Calculated properties

β-Si3N4(0001) surface with 6.0 NH2 groups and 6.0 NH groups per nm², etch step (*N)2(*NH)SiBr + HF(g) + H2O(g) → (*N)2(*NH)SiF + HBr(g) + H2O(g) (HF replacing Br, with H2O as the proton's relay), 1.50 nm² cell
functional: HSE06-D3(BJ)//r2SCAN+rVV10 with a ωB97M-V cluster correction
remark: not checked against measurements; a proton is already shared or passed in the adsorbed state
pre-reaction coadsorption energy of the two molecules (negative values indicate binding): -1.25 eV

hydroxylated α-cristobalite SiO2(101) with 4.9 single silanols per nm², etch step (*O)3SiF + HF(g) + H2O(g) → (*O)2SiF2 + *OH + H2O(g) (HF breaking the Si-O back bond, with H2O as the proton's relay; biaxially strained by +4%), 1.76 nm² cell
functional: ωB97M-V//r2SCAN+rVV10
remark: not checked against measurements
ΔE_co-ads of the two molecules prior to reaction (negative means binding): -1.25 eV
reaction energy at infinite separation of both reactants and products: -0.31 eV
ΔE (separated reactants → separated products, best site): -0.46 eV
ΔE from separated reactants to adsorbed products, prior to desorption: -0.94 eV
product desorption energy: 0.63 eV